Simulation summary

180° domain wall on (110) in polar orthorhombic (Pca21) Zr0.75Hf0.25O2, a twin that exchanges a and b, by the operation (b,-a,-c), cations ordered with one Hf in each 12-atom cell by r²SCAN+rVV10 (remark: not checked against measurements; the cell's two walls differ) => domain wall formation energy (DWE) 526.1 mJ/m², domain-wall migration barrier for a one-step shift of the whole wall, with O staying in its cation tetrahedron 59.3 mJ/m²